DFT results

1. AlIn$_{2}$P$_{2}$Sb (space group Cm): GGA-PBEsol (remark: doubtful) m$_{h}$* (harmonic average over directions) 0.403 m_0
2. tribarium silicate (space group P$\bar{4}$3m): r²SCAN (remark: doubtful) m$_{h}$* (harmonic average over directions) 1.036 m_0